Task: estimate the GGA-PBE result for the (110) surface of SnGe (space group F-43m) (6.6 Å film, hydrogen-capped).
Answer: distance between the film's outermost nuclei other than H 4.292 Å and shortest distance between two atoms other than H 2.660 Å

Task: estimate the GGA-PBEsol result for the (111) surface of C (space group Fd-3m) (8.2 Å film, hydrogen-capped).
Answer: distance between the film's outermost nuclei other than H 6.631 Å and shortest distance between two atoms other than H 1.531 Å

Task: estimate the GGA-PBE result for 4H-Ge (0001) (space group No. 194) (6.7 Å layer with hydrogen surface passivation).
Answer: distance between the film's outermost nuclei other than H 4.045 Å and shortest distance between two atoms other than H 2.474 Å

Q: What does GGA-PBE give for c-Si (001) (20.5 Å layer with hydrogen surface passivation)?
A: The distance between the film's outermost nuclei other than H is 19.10 Å and the shortest distance between two atoms other than H is 2.356 Å.

Q: What does GGA-PBE give for SiGe (11-20) (space group No. 160) (13.9 Å layer with hydrogen surface passivation)?
A: The distance between the film's outermost nuclei other than H is 11.92 Å and the shortest distance between two atoms other than H is 2.363 Å.

Task: estimate the GGA-PBEsol result for BC8 Sn (110) (5.6 Å layer with hydrogen surface passivation).
Answer: distance between the film's outermost nuclei other than H 5.439 Å and shortest distance between two atoms other than H 2.774 Å

Task: estimate the GGA-PBE result for 4H-SiC (10-10) (8.0 Å layer with hydrogen surface passivation).
Answer: distance between the film's outermost nuclei other than H 7.133 Å and shortest distance between two atoms other than H 1.887 Å